DFT results

Formula	Space group	System	Functional	Result
MgLa2	Cmcm	(100) surface, 5.7 Å film	DFT-r2SCAN	work function 2.90 eV
InIr	C2/m	(010) surface plane, 6.7 Å film	DFT-r2SCAN	mean distance to the nearest neighbour 2.685 Å; distance between the film's outermost nuclei 4.874 Å; shortest distance between two atoms 2.623 Å